DFT results

| Formula | Functional | Hf-H distance (new bond in the first product) [Å] | Hf-H Mayer bond order (new bond in the first product) | Hirshfeld charge on the Hf in the first product [e] | Si-F distance (new bond in the second product) [Å] | Si-F Mayer bond order (new bond in the second product) | Hirshfeld charge on the Si in the second product [e] |
|---|---|---|---|---|---|---|---|
| the gas-phase ligand exchange HfHF3 + SiH4 → HfH2F2 + SiH3F | ωB97X-D3(BJ) | 1.85 | 0.97 | 0.87 | 1.61 | 1.06 | 0.43 |